hexagonal Ta4AuHgC2 (P-6m2, no. 187) was studied in LAK, where its density of states within about 0.2 eV of the Fermi level equals 0.388 states/eV per atom.
Within r2SCAN+rVV10, cubic RhCu7 (Fm-3m, no. 225) (-1% (001) biaxial strain) is found to have a density of states within about 0.2 eV of the Fermi level of 0.427 states/eV per atom, an energy relative to the unstrained cell of 1.151 meV/atom and a mean in-plane stress, positive in tension of -1.653 GPa.